Simulation summary

Task: estimate the r2SCAN on HSE06 geometries result for the P_{N}–F_{i} pair in wurtzite gallium(III) nitride (charge state 0, total spin 1/2, point group approx. Cs) (remark: this charge is never the stable one).
Answer: total spin population on the F atoms 0.13 electrons, total spin population on the Ga atoms 0.18 electrons, total spin population on the N atoms 0.30 electrons and total spin population on the P atoms 0.38 electrons